Simulation summary

Co<sub>3</sub>Al<sub>3</sub>Si (R-3m, no. 166), Si-site As, 1 of 4 replaced by HSEsol (remark: doubtful) -> cell spin magnetic moment 7.113 μ_B
TeO3 (R-3c), Ti substituting for Te, 1 in 8 by TASK -> cell spin magnetic moment 2 μ_B, highest spin moment of any atom 0.222 μ_B
TiSn<sub>2</sub>S<sub>2</sub>Se<sub>4</sub> (P-3m1, no. 164), Se-site Cl (next to 3 Ti), 1 of 16 replaced by B3LYP (remark: doubtful) -> cell spin magnetic moment 0.500 μ_B, highest spin moment of any atom 0.170 μ_B
BaAu<sub>2</sub>O<sub>2</sub> (I4<sub>1</sub>/amd, no. 141), neutral interstitial H, supercell of 30 atoms by LDA (remark: doubtful) -> cell spin magnetic moment 0.353 μ_B, highest spin moment of any atom 0.075 μ_B
CuB2SnO6 (P-1, triclinic), neutral O vacancy (V_O) (site 2 of 3), 30 atoms/cell by r²SCAN -> cell spin magnetic moment 1 μ_B, highest spin moment of any atom 0.502 μ_B
potassium pentavanadate (P31m, no. 157), O-site N (site 1 of 4), 1 of 28 replaced by PBEsol -> cell spin magnetic moment 1 μ_B, highest spin moment of any atom 0.551 μ_B
Ga<sub>2</sub>S<sub>2</sub>Te (I4<sub>1</sub>md, no. 109), Ga-site Ti, 1 of 12 replaced by N12 -> cell spin magnetic moment 1.001 μ_B, highest spin moment of any atom 0.749 μ_B
La<sub>4</sub>SnSe<sub>3</sub> (I4/mmm, no. 139), Sn-site Ti, 1 of 4 replaced by HSE12s -> cell spin magnetic moment 4.688 μ_B, highest spin moment of any atom 2.495 μ_B